Calculated properties

rutile stannic oxide(001), d_slab = 8.0 Å
functional: HSE06@PBE
ionization potential (IP): 7.85 eV
observed: SnO2 (P42/mnm): ionisation energy = 8.6 eV